DFT results

r2SCAN meta-GGA gives NaSbBr2F2 in Cmm2 a V/N of 25.5 A^3/atom.

r2SCAN+U predicts that FeK$_2$NiO$_4$ in I$\bar{4}$ has a total magnetic moment per atom of 0.25 Bohr magnetons per atom.

DD-r2SCANH with spin-orbit coupling gives K$_2$NiSe$_2$ in Immm a computed band gap E$_g$ of 2.38 eV.

r2SCAN+rVV10 gives RbSn2F5 in Imm2 a computed band gap E$_g$ of 3.81 eV.

r2SCAN+rVV10 predicts that CaCu$_2$P$_2$ in I4/mmm has a Cu EFG V$_{zz}$ of -0.50 10²¹ V/m², a copper quadrupole asymmetry parameter of 0.00, a nuclear quadrupole resonance (NQR) frequency of copper-63 of 1.34 MHz and a ⁶³Cu quadrupole coupling constant of 2.68 MHz.

r2SCAN+rVV10 gives CaInSe in P4/nmm an optical transmission window width above the lowest-energy plasmon of 0.00 eV, a spectral bandwidth of optical hyperbolicity of 1.20 eV, a CIELAB chroma C*$_{ab}$ of 29, a CIELAB L* of 75, an a* (redness/greenness) of 0.00 and a b* color value (+ yellow, − blue) of 29.

r2SCAN+D4 predicts that ThNF in R-3m has an ε$_s$ of 18.4.

r2SCAN+rVV10 predicts that S$_4$SiTi in C2/m has a computed band gap E$_g$ of 0.82 eV.

r2SCAN meta-GGA predicts that C$_3$SZr$_5$ in P6$_3$mc has a V/N of 15.6 A^3/atom.

r2SCAN meta-GGA predicts that BaZn2Ge2O7 in Cmcm has a density ρ of 4.81 g cm⁻³, an energy relative to the most stable decomposition products of 11 meV per atom and a cohesive energy (E$_{coh}$) of 4.78 eV atom⁻¹.

r2SCAN meta-GGA gives SZr in P6$_3$/mmc a total magnetic moment per atom of 0.00 Bohr magnetons per atom.

r2SCAN+U+rVV10 predicts that NaCrO2 in I41/amd has a density ρ of 4.54 g cm⁻³ and an energy relative to the most stable decomposition products of 224 meV per atom.